* ordered SbOCl0.5Br0.5, ultrathin sheet: HSE06@PBE computed band gap 2.77 eV
* Ba2ZrTiO6 [P4mm]: r²SCAN (remark: doubtful) formation energy -3.49 eV/atom
* tetragonal pentatantalum trisilicide, +1% biaxial strain parallel to (110): r²SCAN strain normal to the (110) plane -0.684 %
* HfSiO4 (hafnium silicate) [Cmmm], -2% biaxial strain parallel to (001): r²SCAN+rVV10 computed band gap 2.55 eV; vs experiment: unstrained HfSiO4 (amorphous): band gap = 6.0 eV
* ScRuLa2O6 [P4/mmm]: HSEsol (remark: doubtful) largest spin moment on one atom 0.620 μB
* CaZnO2 [R-3m]: MACE-MPA-0 (machine-learned potential) (remark: without LO-TO splitting) highest zone-center phonon frequency 526 cm-1
* BaSrHf2O6 [P4/mmm], +0.8% biaxial strain in the (001) plane: PBE mean electron effective mass 0.49 m_e
* Fe2BaP2O8 [P-1], under uniaxial strain of +2.4% in the [010] direction, other dimensions fixed: r²SCAN net magnetic moment 0.62 μB/atom
* AlTaZrC [P-3m1]: PBEsol density 8.337 g/cm³, mean distance to the nearest neighbour 2.382 Å, lattice constant a 3.181 Å, lattice constant c 14.14 Å, mean distance from the Zr site to its 3 nearest neighbours 2.246 Å
* theta-CuGa2: PBEsol bulk modulus 83 GPa
* Mn2AlAgO6 [P4/mmm]: PBE volume 10.4 Å³/atom
* WSiC2 [P3m1]: SCAN density of states within about 0.2 eV of the Fermi level 0.341 states/eV per atom
* ordered Ge0.5Si2.5N4 [I-4], +3% biaxial strain parallel to (001), zero out-of-plane strain: GFN1-xTB (tight binding) computed smallest direct gap 4.229 eV
* Zr2InC MAX phase [P63/mmc]: r²SCAN density of states within about 0.2 eV of the Fermi level 0.259 states/eV per atom
* LuTaO4 (lutetium tantalate) [C2]: r²SCAN (remark: doubtful: it includes the strain energy of another functional's geometry) energy relative to the P2/c order 70.42 meV/atom
* zinc-blende gallium nitride, +0.75% uniaxial deformation along [001]: r²SCAN+D3(BJ) hole mass (harmonic mean over directions) 0.368 m_e, energy relative to the unstrained cell 0.343 meV/atom, uniaxial stress, positive in tension 1.266 GPa; vs experiment: unstrained GaN (phase not stated): hole mass = 0.6 m_e (4 K)